We ran LDA on a freestanding sheet of Ga₂TeSe in P3m1 (number of layers: 4) (remark: doubtful) and found that its E_vac − E_VBM is 5.36 eV.
We ran HSE on Ga₂AlBAs₄ in P3m1 and found that its calculated lowest direct band-gap energy E_dir is 0.603 eV.
We ran LDA on Be₂Cd₂HgTe₅ (112̄0) in R3m (4.3 Å thick film) and found that its calculated band-gap energy is 2.08 eV.
We ran LDA on pyrochlore In₂Ge₂O₇ and found that its a is 9.686 Å.
When a freestanding sheet of Sn₃S₅Se in R3 (number of layers: 3) is calculated with PBE+D3(BJ) (remark: doubtful), the E_vac − E_VBM is 6.63 eV.
We ran PBE+D3(BJ) on Mo3WSe12 in P4 and found that its formation energy is -0.10 eV/atom.
We ran GGA-PBE on a substitutional C impurity at the N site (next to 2 Hf and 4 Ti) in HfTiN₂ in P4/mmm (doped with 12.5% carbon) and found that its near-Fermi-level density of states (DOS, window half-width ≈ 0.4 eV) is 0.357 states/eV per atom.
When InGaSeTe (100) in C2 (12.7 Å thick film) is calculated with GGA-PBEsol, the E_vac − E_CBM is 4.36 eV.
When a neutral Ni self-interstitial in G-phase Ti₆Ni₁₆Ge₇ (29-atom supercell, elemental reference states) is calculated with GGA-PBE (remark: doubtful: it includes the strain energy of another functional's geometry), the formation energy E_f is 0.07 eV.
We ran HSEsol on TaVO₅ (100) in Pmn2₁ (7.5 Å thick film) and found that its E_vac − E_VBM is 8.02 eV.
We ran r²SCAN on ScGaO₃ in R3c (remark: doubtful: it includes the strain energy of another functional's geometry) and found that its alloy formation enthalpy from the R3̄c parent compounds Sc₂O₃ and Ga₂O₃ is 28.99 meV per atom.
When S substituting for N in CrN in I4/mmm (1 in 16) is calculated with r2SCAN+rVV10 (remark: doubtful: it includes the strain energy of another functional's geometry), the energy of substitution is 3.72 eV.
We ran optB88-vdW on the (11-20) surface of Si2CGe in P3m1 (5.2 Å film) (remark: doubtful: it includes the strain energy of another functional's geometry) and found that its specific surface energy is 1.20 J/m².
We ran GGA-PBEsol on a freestanding sheet of SnGeS₂Se₂ and found that its calculated band-gap energy is 0.27 eV.
We ran GGA-PBEsol on CoFe (112̄0) in R3̄m (7.5 Å thick film) and found that its work function φ is 4.21 eV.
When a neutral S vacancy defect in lautite (CuAsS) in Pnma (24-atom supercell, elemental reference states) is calculated with PET-MAD-S 1.6 (machine-learned potential), the formation energy E_f is 2.09 eV.